| Compound | System | Method | Remark | Kinetic energy carried by the projectile 0.8 fs into the trajectory [eV] | Kinetic energy carried by the projectile 5 fs into the trajectory [eV] | Kinetic energy carried by the projectile 9.2 fs into the trajectory [eV] | Kinetic energy carried by the projectile 13.4 fs into the trajectory [eV] | Kinetic energy carried by the projectile 17.8 fs into the trajectory [eV] | Kinetic energy carried by the projectile 21.5 fs into the trajectory [eV] |
|---|---|---|---|---|---|---|---|---|---|
| initially clean buckled-dimer Si(100)-p(2×2) with 13.5 F atoms added per nm² | one impact of a neutral 50 eV Ar atom, incident along the normal, on a line that passes 1.99 Å from F 0.9 Å above the top and 1.23 Å from F 0.2 Å below the top, slab at 0 K, depths below the host's highest atom, negative above it | r2SCAN molecular dynamics | one trajectory, not a mean | 50.02 | 49.98 | 49.60 | 47.98 | 43.03 | 37.03 |